First-principles data

gas-phase dissociative electron attachment e⁻ + Nb(NtBu)(OH)2 → Nb(NtBu)(OH) + OH⁻ by B2GP-PLYP-D3(BJ)//ωB97X-D3(BJ) (remark: not checked against measurements; a ground state's spin is unsure) -> thermochemical threshold at 0 K 3.67 eV